Simulation summary

compound; symmetry; case; method; result
ordered Zr0.5Ti0.5SeTe; P2/m, monoclinic; neutral point defect V_Zr, 24-atom supercell, -0.8% in-plane biaxial strain, (001)-oriented in the ordered crystal's frame; PBE+D3(BJ); "average outward displacement of the defect's nearest neighbors -0.068 Å; maximum atomic displacement in the host lattice 0.285 Å"
Si5GeN8; Pm; O substituting for N (site 5 of 8), 1 in 16; GFN1-xTB (tight binding); calculated electronic gap between occupied and empty levels 0.000 eV